Within r2SCAN, Pca2₁ Hf₀.₅Zr₀.₅O₂ with In on 12.5% and Ta on 12.5% of the cation sites (no applied stress, random alloy modelled by one Hf₁₂Zr₁₂In₄Ta₄O₆₄ SQS, single-domain, axis convention: 1 the longest axis, 3 parallel to P on the fluorite-referenced branch) (remark: not checked against measurements) is found to have a piezoelectric constant d33 of -2.2 pm/V, a piezoelectric constant d31 of -8.5 pm/V, a piezoelectric constant d32 of -1.4 pm/V, a piezoelectric constant d15 of -5.7 pm/V, a piezoelectric constant d24 of 6.9 pm/V and a piezoelectric constant d33,f of a clamped film (along c) of -4.47 pm/V. Within RPBE//rev-vdW-DF2, the reaction RuH2(PF3)2* → RuH2(PF3)* + PF3* on Al-terminated RuAl(100) precovered with 7.4 Al per nm² (1.07 nm² cell) is found to have an activation barrier from the adsorbed reactant of 0.97 eV, a reverse activation barrier from the separately adsorbed products of 0.82 eV and an energy of the transition state less that on the clean surface, both relative to the gas of 0.04 eV. Sb replacing Ga in gallium(III) nitride (GaN) (charge-state-specific ground-state geometry) was studied in HSEsol (remark: not checked against measurements), where its relaxation volume (charge +1, Fermi level at the valence band top) equals 9.7 Å³, its relaxation volume (charge +1, Fermi level at the conduction band bottom) equals 15.6 Å³, its slope of the formation energy with tensile biaxial strain in the (001) plane (charge +1, Fermi level at the valence band top) equals -205 meV/% and its slope of the formation energy with tensile strain under uniaxial stress along [100] (charge +1, Fermi level at the valence band top) equals -69 meV/%. gaseous Hf(SiMe3)Cl3 was studied in PBE0-D3(BJ), where its Hf-Si distance (centre to ligand) equals 2.705 Å, its Hf-Cl distance (centre to ligand) equals 2.309 Å, its intrinsic atomic orbital charge on the central Hf equals 1.08 e and its Bader charge on the central Hf equals 2.09 e. Cl in place of Sc at the Al₃Sc(111) / TaN(0001) (WC-type, Ta-terminated) coincidence interface (area per solute 0.87 nm², supercell with 1:4 surface cells, rotation angle 0°, in-plane strains in TaN of -1.6% and -1.6%) was studied in r2SCAN (remark: not checked against measurements; an idealized interface, with no sites tried inside the TaN), where its segregation energy from a substitutional site in bulk Al3Sc (negative if bound) (most stable site) equals -1.18 eV. Within optB88-vdW//r2SCAN+rVV10, the reaction C5H13O2Si* + H2O → C5H14O2Si + OH* at a full inhibitor layer of trimethoxy(propyl)silane (bound by Si(nPr)(OMe)3 → SiC5H13O2* + CH2O* + ½ H2; 2.0 per nm²) on clean W(110) surface (cell footprint 1.48 nm²) (remark: r2SCAN+rVV10 missed its lab check on layers' densities and losses; the reference surface relaxed to a lower form) is found to have a reaction energy (from the separated reactants to the separated products) of 0.79 eV. Within r2SCAN+rVV10, bis(ethylcyclopentadienyl)ruthenium adsorbed on a full inhibitor layer of bis(dimethylamino)dimethylsilane (bound by SiMe2(NMe2)2 + H* → SiC4H12N* + C2H7N; 2.0 per nm²) on OH- and NH-terminated β-Si₃N₄(0001) (6.0 OH/nm², 6.0 NH/nm²) (cell footprint 1.50 nm²) (remark: not checked against measurements; the slab has a lower form) is found to have a molecular adsorption energy (negative if bound) of -0.59 eV. the gas-phase dissociation GaMe3(NMe3)⁺ → GaMe3 + NMe3⁺ was studied in ωB97M-V//ωB97X-D3(BJ) (remark: not checked against measurements), where its dissociation energy at 0 K equals 0.93 eV. Within RPBE//rev-vdW-DF2, AlH(N(CH₃)₃) on the Al/Co-terminated CoAl(110) surface (remark: the same calculation in rev-vdW-DF2 missed its lab check) is found to have a formation energy (against Al(s), CH4(g), NH3(g) and H2(g)) of 1.59 eV. Within r2SCAN, Pd replacing Si in 4H-silicon carbide (space group P6₃mc) (at the h site of Si, total magnetic moment 0 μ_B for q = +2 and 1 μ_B for q = +1) is found to have a mass-weighted displacement ΔQ between the charge states (+2/+1) of 0.69 amu^½ Å and a largest displacement of an atom between the charge states (+2/+1) of 0.08 Å. a freestanding ZrO₂ membrane with (001) faces and 6 cation layers, derived from the polar oIII polymorph (Pca2_1) (bulk P ∥ c, 4 H₂O/face taken up in a 27 Å² cell, P+ and P− faces as cut) was studied in LDA on r2SCAN+rVV10 geometries (remark: not checked against measurements; the film left that phase as it relaxed, and what it became depends on the search; some molecules are loosely bound and turn easily; sensitive to the arrangement of H), where its vacuum level at the polarization's positive face minus that at its negative face equals -1.55 eV. BF₃ + BCl₃ → BClF₂ + BCl₂F (gas-phase ligand exchange) was studied in r2SCAN-D4//ωB97X-D3(BJ) (remark: not checked against measurements), where its transition-state enthalpy at 298 K (relative to the separated reactants, singlet path, step 2 of 2) equals 52.7 kJ/mol. The removal of one surface atom as H2O(g) on α-cristobalite SiO2(101) with 4.9 single silanols per nm², after adsorbing 1.2 HF per nm² (1.63 nm² cell) was studied in HSE06//r2SCAN+rVV10 (remark: not checked against measurements; an upper bound), where its removal energy (at the easiest site found, with any ligands taken from the surface) equals 0.58 eV. Within r2SCAN+rVV10, Ge-doped Pca21 ZrO₂, 12.5% of cation sites, with (100)-layered dopants occupying adjacent cation planes in sequence (relaxed lattice, Zr₂₈Ge₄O₆₄ simulation cell) (remark: not checked against measurements) is found to have a Hill bulk modulus of 200 GPa and a Hill shear modulus of 98 GPa. Cl on the Ti sublattice at the (113) twin in C54 TiSi₂ (1.4 solutes/nm², a < b < c setting) was studied in LAK + Landauer transport (remark: the same calculation in r2SCAN missed its lab check on pure metals' clean boundaries; may not be converged), where its specific resistance added to the clean boundary's equals 0.59 fΩ m², its specific resistance equals 2.25 fΩ m², its mean electron reflection probability equals 57.7 % and its Landauer conductance per area equals 0.2561 ×10¹⁵ S/m². Within HISS, a Ge dangling-bond defect (three Si nearest neighbors) near the interface of SiO₂ with (001)-oriented relaxed Si₀.₇₅Ge₀.₂₅ (0.5 Å into the Si0.75Ge0.25 from interface 2, total charge +1, reaction: Ge-H + H in a bond of the channel → bare Ge + H2) (remark: one path at one site in one model; the same calculation in HSE06 missed its lab check) is found to have an energy of the transition state relative to the neutral dangling bond alone, H2 in the gas and a hole at the valence edge of Si0.75Ge0.25 of 0.89 eV and an energy of the final state relative to the neutral dangling bond alone, H2 in the gas and a hole at the valence edge of Si0.75Ge0.25 of 0.05 eV. The reaction Al-O + NH3 → Al-NH2 + H-O of one molecule with one Al-O bond in Al₂O₃ (amorphous) (transition state at one 1.88 Å bond chosen for its low TS energy, attacked Al coordinated by 5 O, leaving O by 3 Al at 94° and 131° to that bond) was studied in r2SCAN+rVV10 (remark: a learned potential made the glass; other bonds change too; the attacked bond doesn't fully break), where its imaginary wavenumber with the rest of the glass held still equals 385 cm-1, its distance from the attacked Al to the leaving O equals 2.28 Å, its distance from the attacked Al to the molecule's N equals 2.00 Å, its distance from the molecule's N to the transferred H equals 1.53 Å and its distance from the leaving O to the transferred H equals 1.10 Å. substitutional F on the O site in amorphous Ga-Zn-O (Ga:Zn = 1:1) (O site, d(O–Ga) = 1.92, 1.96 Å and d(O–Zn) = 2.00, 2.21 Å in the pristine structure) was studied in HSE06 (remark: a learned potential made the glass; not checked against measurements; one site in one model), where its reaction energy of filling the O vacancy (negative if favourable) (from ½F2, charge 0 when empty and +1 when filled, Fermi level at the conduction band minimum) equals -4.56 eV and its reaction energy of filling the O vacancy (negative if favourable) (from ½F2, charge +2 when empty and +1 when filled, Fermi level at the conduction band minimum) equals -5.43 eV. Within ωB97X-D3(BJ), gaseous Ir(SiH2Cl)(acac)Cl(CO)2 (acac: acetylacetonate) is found to have a dipole moment of 4.34 D. Within ωB97M-V/SMD//B3LYP-D4 with 12 explicit outer waters, aqueous C6H6O2 (singlet, protonated at phenolic O ×2; ligand, in any protonation state: catecholate) is found to have a mean total intrinsic atomic orbital charge on the outer waters of 0.04 e. Zr(NMe2)4 adsorbed on fluorinated wurtzite ZnO(10-10), with 11.9 F per nm² (undissociated, 0.50 molecules/nm²) was studied in r2SCAN+rVV10 (remark: the surface is metastable, as it has a lower form; a bond of the surface opens), where its net Bader charge on the adsorbate equals 0.42 e and its vacuum level shift on adsorption equals -1.48 eV. Within r2SCAN, Mn substituting for Al at the metastable form of the coincidence interface of RuAl(110) with O-terminated α-quartz SiO2(0001) (area per solute 1.26 nm², supercell with 10:6 surface cells, rotation angle 0°, in-plane strains in SiO₂ of 1.1% and -1%) (remark: this method missed its lab check; an idealized interface, with no sites tried inside the SiO2; the partner has distorted; the clean interface may be only metastable; the host has moments that may be an artifact; the interface was relaxed in a higher electronic state; the conductor would break within itself first; the fracture surfaces are metastable; the bare oxygen-rich face may have a lower form) is found to have a Rice-Wang change in the work of separation per solute atom (negative if embrittling) (solute on the RuAl fracture surface) of -0.35 eV and a change in the work of separation per area (solute on the RuAl fracture surface) of -0.04 J/m². The reaction SiMe2(tBu)(NMe2) → SiMe2(tBu)* + NMe2* (with further changes of bonds; SiMe2(tBu)(NMe2) = (tert-butyl)(dimethylamino)dimethylsilane) on amorphous HfO₂ with 6.7 OH/nm² (cell footprint 1.19 nm²) was studied in rev-vdW-DF2//r2SCAN+rVV10 (remark: not checked against measurements; one patch of a glass that a learned potential made; other bonds change too), where its reaction energy (from the separated reactants to the adsorbed products) equals -2.08 eV. Within r2SCAN, the asymmetric 61.9° grain boundary (1 -5 5)/(-7 -1 1) (Σ17) in bcc Nb (remark: not checked against measurements; may depend on the cell's size) is found to have a grain boundary energy of 1.05 J/m². Within DD-r2SCAN, a vacancy of B in cubic BAs (space group F-43m) (net spin 1 μB at charge -2 and 0 μB at charge -3) (remark: the carrier changes its orbital on the way; such barriers missed their lab check, and real ones can be far lower) is found to have a classical capture barrier from the configuration-coordinate curves (electron capture at charge -2) of 0.09 eV and a Marcus capture barrier (electron capture at charge -2) of 0.10 eV. Within optB88-vdW//rev-vdW-DF2, W(CH₃) on Si-terminated tetragonal WSi₂(112) (remark: the same calculation in rev-vdW-DF2 missed its lab check) is found to have a formation energy (against W(s), CH4(g) and H2(g)) of 0.95 eV. Within r2SCAN+rVV10, the etch step HF(g) → F (on 3 Cu) + H (on 3 Cu) (HF breaking its H-F bond) on clean Cu(111) surface (simulation cell with a 0.88 nm² cross-section parallel to the surface) (remark: not checked against measurements) is found to have an activation barrier (from the adsorbed state) of 0.78 eV, a transition-state energy (relative to the separated reactants) of 0.58 eV and a reverse barrier of 1.28 eV. Within RPBE//rev-vdW-DF2, the reaction CH4* → CH3* + H* on Al-terminated Al3Ta(110) (remark: not checked against measurements) is found to have a reaction energy (each species adsorbed separately) of 0.67 eV. Within PBE0-D3(BJ)//ωB97X-D3(BJ), dissociative electron capture by gaseous SiF₃(OH) to give SiF₂(OH) + F⁻ (remark: not checked against measurements) is found to have a thermochemical threshold energy at 0 K of 3.54 eV. the gas-phase dissociative ionization e⁻ + AuMe3 → AuMe2⁺ + CH3 + 2 e⁻ was studied in r2SCAN-D4//ωB97X-D3(BJ) (remark: not checked against measurements), where its thermochemical threshold energy at 0 K equals 9.01 eV. the capture of a free electron by vapor-phase SeCl(SH) with dissociation to SeCl⁻ + SH was studied in r2SCAN-D4//ωB97X-D3(BJ) (remark: not checked against measurements), where its thermochemical threshold energy at 0 K equals 0.07 eV. Heusler ScPd₂Sn (space group Fm-3m) (r2SCAN-optimized geometry) was studied in HSE06, where its product ρλ of resistivity and mean free path (constant mean free path) equals 13.7 ×10⁻¹⁶ Ω m².